Computed values

1. hydrogen loss from adsorbed CHOH (CHOH* → HCO* + H*) on the Mo/Si-terminated (110) slab of tetragonal MoSi2: optB88-vdW//rev-vdW-DF2 (remark: not checked against measurements) ΔE of reaction with adsorbates at infinite separation -1.03 eV
2. reaction Hf(CH3O)(MeCp)2(CH2)* → Hf(CH3O)(MeCp)2* + CH2* on Si-terminated HfSi(210) (axes b < c < a): RPBE//rev-vdW-DF2 (remark: this method puts whole depositions too far uphill) ΔE of reaction with adsorbates at infinite separation -0.06 eV
3. decomposition of surface-bound AlHF to surface-bound AlF and hydrogen adatom on Pt(111): r2SCAN+rVV10//rev-vdW-DF2 (remark: this method puts whole depositions too far uphill) ΔE of reaction with adsorbates at infinite separation -1.64 eV
4. surface reaction H2O(ads) → OH(ads) + H(ads) on Ir(111) precovered with 1.9 ethylcyclopentadienyl groups per nm², simulation cell of 1.61 nm² in the surface plane: optB88-vdW//rev-vdW-DF2 (remark: not checked against measurements) ΔE of reaction with adsorbates at infinite separation 0.28 eV
5. surface reaction AlH(CH3)2* → Al(CH3)2* + H* over η2-CuAl(001) (Al/Cu termination, b < c < a setting): rev-vdW-DF2 (remark: this method puts whole depositions too far uphill) ΔE of reaction with adsorbates at infinite separation 0.24 eV
6. hydroxyl-terminated α-Al2O3(0001), 15.3 bridging OH per nm², reaction O-H* + (O)2AlMe* → (O)3Al* + CH4 (later ligand exchange; following O-H* + AlMe3 → O-AlMe2* + CH4 and then O-H* + O-AlMe2* → (O)2AlMe* + CH4; the grafted Al is bonded to two O and one OH of the surface), 1.37 nm² slab cell: r2SCAN+rVV10 (remark: not checked against measurements) ΔE_rxn (separated products) 0.15 eV, ΔE_r at the best site identified, products at infinite separation -0.01 eV, energy change of reaction up to the adsorbed products -0.07 eV, desorption energy of the gas-phase product 0.21 eV
7. decomposition of surface-bound C2H6 to surface-bound C2H5 and hydrogen adatom on Rh(100): r2SCAN+rVV10//rev-vdW-DF2 (remark: not checked against measurements) ΔE of reaction with adsorbates at infinite separation -0.24 eV
8. H-covered Si(110) with one adatom bound to each topmost Si, etch step (*Si)(*SiH)2Si• + SF4(g) → (*Si)(*SiH)2SiF + SF3(g) (the dangling bond taking F from SF4), periodic slab with a lateral area of 1.25 nm²: HSE06-D3(BJ)//r2SCAN+rVV10 (remark: not checked against measurements; a structure isn't fully relaxed) ΣE(isolated products) − ΣE(isolated reactants) -1.63 eV
9. otherwise clean germanium (001)-(2×1) surface, reaction F* + H* → HF(g) (recombinative desorption) at the two atoms of one dimer (Ge-F and Ge-H), 2.56 nm² slab cell: HSE06-D3(BJ)//r2SCAN+rVV10 (remark: not checked against measurements) ΔE_rxn (separated products) 1.43 eV, energy change of reaction up to the adsorbed products 1.20 eV, desorption energy of the gas-phase product 0.23 eV
10. F elimination from adsorbed SiClF to adsorbed SiCl on Si-terminated ZrSi2(021) (lattice axes c < a < b): rev-vdW-DF2 (remark: not checked against measurements) ΔE of reaction with adsorbates at infinite separation -0.33 eV
11. reaction Sc(MeCp)2* → Sc(MeCp)* + (MeCp)* on Sc/Si-terminated ScSi(010) (axes c < a < b): r2SCAN+rVV10//rev-vdW-DF2 (remark: this method puts whole depositions too far uphill) ΔE of reaction with adsorbates at infinite separation 0.70 eV
12. reaction Al(CH3)3* + NiCl2* → Al(CH3)3Cl* + NiCl* on the Al-terminated NiAl(100) surface: rev-vdW-DF2 (remark: this method puts whole depositions too far uphill; a bond is so stretched that an adsorbate may be little more than its pieces) ΔE of reaction with adsorbates at infinite separation 0.07 eV